First-principles data

Task: estimate the r2SCAN on HSE06 geometries result for a Ga-for-In substitution in c-In2O3 (charge +1, spin 1/2, on the In site with 6 O at a mean 2.18 Å, about C1 symmetry, nucleus: In with 6 O at 2.12 to 2.32 Å, 4.85 Å from the atom with the most spin) (remark: the isotropic part lacks core polarization).
Answer: indium-115 isotropic HFC constant -90.0 MHz and anisotropic ¹¹⁵In hyperfine interaction constant b (A∥ = a + 2b) 1.88 MHz